With DFT-HSE06, we obtain for S on O's site next to Sn on Hf's site in monoclinic HfO2 [P21/c] (remark: a level of S_O–Sn_Hf may be missing) a metastable transition level ε(2+/+) measured from the VBM of 2.39 eV, a metastable transition level ε(2+/+) measured down from the CBM of 3.30 eV, a metastable transition level ε(+/0) measured from the VBM of 1.20 eV, a metastable transition level ε(+/0) measured down from the CBM of 4.49 eV, a metastable transition level ε(0/-) measured from the VBM of 4.91 eV and a metastable transition level ε(0/-) measured down from the CBM of 0.78 eV.